Q: What does ωB97X-D3(BJ) give for the gas-phase ligand exchange Ir(EtCp)(CO)2 + AlCl3 → IrCl(CO)2 + Al(EtCp)Cl2?
A: The entropy of the singlet transition state for step 1 of 2 relative to the separated reactants at 298 K and 1 bar is -200.5 J/(mol K) and the zero-point energy contribution to the transition-state enthalpy relative to the separated reactants (singlet pathway, step 1 of 2) is 2.0 kJ mol⁻¹.

Q: What does ωB97X-D3(BJ) give for the homogeneous gas reaction in which RhCl3 oxidatively adds GeH4 to afford RhH(GeH3)Cl3 (remark: a ground state's spin is unsure)?
A: The entropy of activation at 298 K and 1 bar from the separated reactants, singlet pathway is -149.9 J/(mol K) and the ZPE(TS) − ZPE(reactants), singlet path, reactants at infinite separation is 8.3 kJ mol⁻¹.

Task: estimate the ωB97X-D3(BJ) result for the gas-phase oxidative addition IrCp + CH4 → IrH(CH3)Cp.
Answer: S(TS) − S(reactants) at 298 K and 1 bar, triplet path, step 2 of 2, reactants at infinite separation -134.1 J/(mol K) and ΔZPE‡ (triplet path, step 2 of 2, relative to separated reactants) -3.4 kJ mol⁻¹

Q: What does ωB97X-D3(BJ) give for the gas-phase ligand-exchange reaction Rh(CH$_{2}$CHCH$_{2}$)(CO)$_{2}$ + GeH$_{4}$ → RhH(CO)$_{2}$ + GeH$_{3}$CH$_{2}$CHCH$_{2}$?
A: The entropy of the singlet transition state for step 2 of 2 relative to the separated reactants at 298 K and 1 bar is -155.2 J/(mol K) and the zero-point energy contribution to the transition-state enthalpy relative to the separated reactants (singlet pathway, step 2 of 2) is 8.1 kJ mol⁻¹.

Q: What does ωB97X-D3(BJ) give for the gas-phase protolysis SiH(N(CH3)2)3 + HBr → SiHBr(N(CH3)2)2 + HN(CH3)2?
A: The entropy of the singlet transition state for step 2 of 2 relative to the separated reactants at 298 K and 1 bar is -158.7 J/(mol K) and the zero-point energy contribution to the transition-state enthalpy relative to the separated reactants (singlet pathway, step 2 of 2) is 24.3 kJ mol⁻¹.

Task: estimate the ωB97X-D3(BJ) result for the gas-phase ligand-exchange reaction TaI$_{5}$ + BCl$_{3}$ → TaClI$_{4}$ + BCl$_{2}$I.
Answer: entropy of the singlet transition state for step 1 of 2 relative to the separated reactants at 298 K and 1 bar -173.1 J/(mol K) and zero-point energy contribution to the transition-state enthalpy relative to the separated reactants (singlet pathway, step 1 of 2) 0.5 kJ mol⁻¹

Task: estimate the ωB97X-D3(BJ) result for the gas-phase ligand exchange TiCpCl3 + AlH3 → TiHCl3 + AlH2Cp.
Answer: entropy of the singlet transition state for step 1 of 2 relative to the separated reactants at 298 K and 1 bar -163.0 J/(mol K) and zero-point energy contribution to the transition-state enthalpy relative to the separated reactants (singlet pathway, step 1 of 2) 6.7 kJ mol⁻¹

Task: estimate the ωB97X-D3(BJ) result for the gas-phase ligand exchange Rh(EtCp)(chd) + AlCl3 → Rh(chd)Cl + Al(EtCp)Cl2 (chd: 1,3-cyclohexadiene).
Answer: entropy of the singlet transition state for step 1 of 2 relative to the separated reactants at 298 K and 1 bar -187.6 J/(mol K) and zero-point energy contribution to the transition-state enthalpy relative to the separated reactants (singlet pathway, step 1 of 2) 0.8 kJ mol⁻¹

Q: What does ωB97X-D3(BJ) give for the gas-phase ligand exchange Rh(EtCp)(chd) + Al(CH3)3 → Rh(CH3)(chd) + Al(EtCp)(CH3)2 (chd: 1,3-cyclohexadiene)?
A: The entropy of the singlet transition state for step 1 of 2 relative to the separated reactants at 298 K and 1 bar is -204.8 J/(mol K) and the zero-point energy contribution to the transition-state enthalpy relative to the separated reactants (singlet pathway, step 1 of 2) is 5.1 kJ mol⁻¹.

Task: estimate the ωB97X-D3(BJ) result for the homogeneous gas reaction in which NiCl$_{2}$ oxidatively adds N$_{2}$H$_{4}$ to afford Ni(NH$_{2}$)$_{2}$Cl$_{2}$ (remark: spin-contaminated).
Answer: S(TS) − S(reactants) at 298 K and 1 bar, triplet path, step 2 of 2, reactants at infinite separation -134.0 J/(mol K) and ΔZPE‡ (triplet path, step 2 of 2, relative to separated reactants) -16.8 kJ mol⁻¹

Task: estimate the ωB97X-D3(BJ) result for the gas-phase protolysis Ti(CH3)2Cp2 + HI → Ti(CH3)2CpI + CpH.
Answer: entropy of the singlet transition state for step 1 of 2 relative to the separated reactants at 298 K and 1 bar -143.5 J/(mol K) and zero-point energy contribution to the transition-state enthalpy relative to the separated reactants (singlet pathway, step 1 of 2) 1.8 kJ mol⁻¹

Q: What does ωB97X-D3(BJ) give for the gas-phase ligand-exchange reaction Co(CH$_{2}$CHCH$_{2}$)(CO)$_{3}$ + Al(C$_{2}$H$_{5}$)$_{3}$ → Co(C$_{2}$H$_{5}$)(CO)$_{3}$ + Al(CH$_{2}$CHCH$_{2}$)(C$_{2}$H$_{5}$)$_{2}$?
A: The entropy of the singlet transition state for step 2 of 2 relative to the separated reactants at 298 K and 1 bar is -214.4 J/(mol K) and the zero-point energy contribution to the transition-state enthalpy relative to the separated reactants (singlet pathway, step 2 of 2) is 6.7 kJ mol⁻¹.

Task: estimate the ωB97X-D3(BJ) result for the gas-phase ligand-exchange reaction NbI$_{5}$ + TiCl$_{4}$ → NbClI$_{4}$ + TiCl$_{3}$I.
Answer: entropy of the singlet transition state for step 2 of 2 relative to the separated reactants at 298 K and 1 bar -187.6 J/(mol K) and zero-point energy contribution to the transition-state enthalpy relative to the separated reactants (singlet pathway, step 2 of 2) 2.2 kJ mol⁻¹